{"formula": "(NH2 + H)/AlN(10-10) at full coverage (one NH2 atop each surface Al, one H atop each surface N)", "case": "band of the Mo-O stretch of O bonded to Mo (mixed with the twist of NH2 bonded to Al and Mo; bend of NH bonded to three Al; the lower in wavenumber of 2 such; one mode per cell) at the reacting site after the step N-H* + MoO2Cl2 → N-MoO2Cl* + HCl, lateral cell size 0.9 nm²", "xc": "rev-vdW-DF2", "remark": "not checked against measurements; the product may have lower forms", "infrared intensity (per cell, field normal to the surface) [km/mol]": 13}